Simulation summary

DFT (r2SCAN) run on Br|Ge1Si1|H at −1% strain with 23.5×10¹² electrons per cm² finished: electric-field-induced band gap shift = 78 meV, V_gate = 1.64 V, t_CET = 1.43 nm
DFT (r2SCAN) run on orthorhombic Li₃SiBO₅ (Pna2₁, orthorhombic), neutral vacant Si site, Si-rich finished: ΔEf = 12.61 eV